{"compound": "perovskite LaAlO3", "system": "(001) film at -2% biaxial strain, space group I4/mcm, pseudocubic axes a ≤ b", "method": "PBEsol on r2SCAN+rVV10 geometries", "remark": "not checked against measurements", "site-averaged aa component of the La Born effective charge tensor [e]": 4.37, "site-averaged b-axis Born effective charge of lanthanum [e]": 4.37, "mean Z*cc(La) [e]": 4.63, "site-averaged aa component of the Al Born effective charge tensor [e]": 2.90, "site-averaged b-axis Born effective charge of aluminum [e]": 2.90, "mean Z*cc(Al) [e]": 2.91}
{"compound": "rutile TiO2 supercell (16 formula units) with 1 La and 1 Ta substituting for Ti atoms", "system": "lowest-energy arrangement identified, zero stress, space group P1, ideal rutile cell setting with a ≤ b", "method": "PBEsol on r2SCAN+rVV10 geometries", "remark": "not checked against measurements; the rutile cell is partly reconstructed; the rutile cell can't hold a distortion that may lower it", "site-averaged aa component of the La Born effective charge tensor [e]": 4.21, "site-averaged b-axis Born effective charge of lanthanum [e]": 4.47, "mean Z*cc(La) [e]": 5.35, "site-averaged aa component of the O Born effective charge tensor [e]": -2.90, "site-averaged b-axis Born effective charge of oxygen [e]": -2.95, "mean Z*cc(O) [e]": -3.54}
{"compound": "LaLuO3 with the perovskite structure", "system": "P21/m phase, (001) film, biaxial strain of -2%, a ≤ b in pseudocubic notation", "method": "PBEsol on r2SCAN+rVV10 geometries", "remark": "not checked against measurements", "site-averaged aa component of the La Born effective charge tensor [e]": 4.28, "site-averaged b-axis Born effective charge of lanthanum [e]": 3.82, "mean Z*cc(La) [e]": 4.33, "site-averaged aa component of the Lu Born effective charge tensor [e]": 3.90, "site-averaged b-axis Born effective charge of lutetium [e]": 3.81, "mean Z*cc(Lu) [e]": 3.82}
{"compound": "perovskite SrTiO3 with 1 La and 1 Li both substituting for Sr per 8 formula units", "system": "lowest arrangement found, stress-free, space group Amm2, pseudocubic axes a ≤ b ≤ c", "method": "PBEsol on r2SCAN+rVV10 geometries", "remark": "not checked against measurements", "site-averaged aa component of the La Born effective charge tensor [e]": 3.91, "site-averaged b-axis Born effective charge of lanthanum [e]": 4.26, "mean Z*cc(La) [e]": 4.26, "site-averaged aa component of the Ti Born effective charge tensor [e]": 6.87, "site-averaged b-axis Born effective charge of titanium [e]": 6.50, "mean Z*cc(Ti) [e]": 6.50}